Computed values

compound; space group; case; functional; result
Cr3AlB4; Pmmm, orthorhombic; -; PBEsol+DMFT; "maximum dynamically screened moment of a d shell in the paramagnetic state 0.281 μB; highest instantaneous on-site magnetic moment of the d electrons 1.868 μB; ratio of the quasiparticle effective mass to the band mass 1.308"
L12 FePd3; Pm-3m; -2.4% uniaxial strain along [110], other dimensions held; PBEsol+DMFT; "maximum dynamically screened moment of a d shell in the paramagnetic state 2.947 μB; highest instantaneous on-site magnetic moment of the d electrons 3.062 μB"
Fe3Co3Pt2; Fmmm, orthorhombic; -; PBEsol+DMFT; "maximum dynamically screened moment of a d shell in the paramagnetic state 2.258 μB; highest instantaneous on-site magnetic moment of the d electrons 2.628 μB"
Ti6O; P-31c, trigonal; +1% biaxial strain in the (0001) plane; PBEsol+DMFT; "maximum dynamically screened moment of a d shell in the paramagnetic state 0.100 μB; highest instantaneous on-site magnetic moment of the d electrons 1.652 μB; ratio of the quasiparticle effective mass to the band mass 1.238"